hexagonal tantalum disilicide (No. 180), Ti replacing Si (Ti_Si), chemical potentials bounded by the elemental phases or spontaneous vacancy formation, competing compounds not considered / r²SCAN (remark: not checked against measurements) / dissolution energy of Ti from bulk Ti (Ta-rich) 0.17 eV / dissolution energy of Ti from bulk Ti (Si-rich) 0.86 eV
amorphous In-Zn-O with In:Zn = 1:3, O atom (bonded to 3 In and 1 Zn; 3.74 Å from the defect) at an O vacancy holding one H (charge +1; as H on metal; the missing O was bonded to 3 In and 1 Zn; nearest metals Zn at 2.0 Å, In at 2.1 Å, In at 2.2 Å, In at 2.7 Å and Zn at 2.8 Å) / r²SCAN (remark: not checked against measurements; a learned potential made the glass; without the cell's charged background, about 0.2 eV higher per unit of positive charge; with the core hole its sign may differ) / initial-state O 1s core-level shift (CLS) from the mean O binding energy in the defect-free film -0.16 eV / initial-state chemical shift of the O 1s XPS binding energy from the same atom's defect-free value -0.07 eV
hexagonal AlAuSc (No. 190), r²SCAN geometry / LAK / a-axis ρ₀λ figure of merit in the constant-mean-free-path approximation 40.9 ×10⁻¹⁶ Ω m² / (ρ₀λ)_c, constant mean free path 15.8 ×10⁻¹⁶ Ω m² / constant-mean-free-path ρλ (harmonic mean over the three principal axes) 26.7 ×10⁻¹⁶ Ω m²
gas-phase DEA reaction SiHBr2I + e⁻ → SiHBr2 + I⁻ / PBE0-D3(BJ)//ωB97X-D3(BJ) (remark: not checked against measurements) / thermochemical threshold Eth(0 K) 0.06 eV